Mg2AlSn (space group P21/m) was studied in r2SCAN meta-GGA, where its plasma frequency equals 4.55 eV, its rms Fermi velocity equals 8.91 ×10⁵ m/s, its resistivity times mean free path equals 22.9 ×10⁻¹⁶ Ω m², its lowest plasma frequency equals 3.29 eV, its highest plasma frequency equals 5.28 eV and its resistivity times mean free path along best axis equals 18.6 ×10⁻¹⁶ Ω m².
cubic BiNiTe (space group P2_13, cubic) was studied in r2SCAN meta-GGA, where its nearest neighbours (Ni–Te) equals 2.62 Å and its nearest neighbours (Bi–Ni) equals 2.71 Å.
Within r²SCAN+rVV10 shifted to the HSE06 gap, Na2PbThSe4 (space group P2/m) is found to have a refractive index at 589 nm (nearly perpendicular to the bc plane) of 2.64, a refractive index at 589 nm (along b) of 2.89 and a refractive index at 589 nm (at 3° from c) of 2.95.
hexagonal CaIr2In9 (space group P6/mmm, hexagonal) was studied in r2SCAN meta-GGA, where its volume equals 24.1 Å³ per atom.
rhombohedral CaIr3Si7 (space group R-3c, rhombohedral) was studied in r2SCAN meta-GGA, where its nearest neighbours (Ir–Si) equals 2.44 Å and its nearest neighbours (Ca–Ir) equals 3.07 Å.
Within r2SCAN meta-GGA, tetragonal LaAg2In2 (space group I4/mmm, tetragonal) is found to have a mean Bader basin volume (La) of 25.1 Å³, a mean Bader basin volume (Ag) of 24.5 Å³ and a mean Bader basin volume (In) of 24.0 Å³.
Within r2SCAN meta-GGA, monoclinic HfZrNi (space group Cm, monoclinic) is found to have a states at the Fermi level per eV per atom of its element (Hf 5d) of 0.87, a states at the Fermi level per eV per atom of its element (Zr 4d) of 0.95 and a states at the Fermi level per eV per atom of its element (Ni 3d) of 0.39.
Within r2SCAN meta-GGA, orthorhombic ScAm2NbO7 (space group Imma, orthorhombic) is found to have an electron density of states mass of 7.9 m_e, an effective density of conduction states at 300 K of 5.6e+20 per cm³, a distance to the next conduction band of its spin of 0.00 eV, a distance to the conduction bottom of the other spin of 0.90 eV, a hole mass of 2.0 m_e and a hole density of states mass of 1.3 m_e.
Within r2SCAN meta-GGA, monoclinic Ba2Cu4Zn5 (space group C2/m, monoclinic) is found to have an absorption of a small sphere in water (400 to 700 nm) of 25 μm²/μm³ and an absorption of a small sphere in water (700 to 1350 nm) of 3.8 μm²/μm³.
AmMgH4 (space group Cmc21) was studied in r2SCAN meta-GGA, where its sizes of spin moments (with spin-orbit coupling, Am) equals 5.70 μB and its net spin moment (with spin-orbit coupling) equals 6.85 μB per formula unit.
monoclinic C18H18O5 (space group C2, monoclinic) was studied in HSE06 hybrid DFT, where its calculated least direct gap equals 4.01 eV and its calculated band gap with spin-orbit coupling equals 3.79 eV.
Within r2SCAN meta-GGA, hexagonal HfRuAl (space group P-62m, hexagonal) is found to have a states at Fermi level with spin-orbit coupling of 0.64 per eV per atom and a cohesive energy with spin-orbit coupling of 5.91 eV/atom.